Within PET-MAD-S 1.6 (machine-learned potential), the (110) surface of VMo (Pm-3m) (12.9 Å film) is found to have a specific surface energy of 2.86 J/m^2.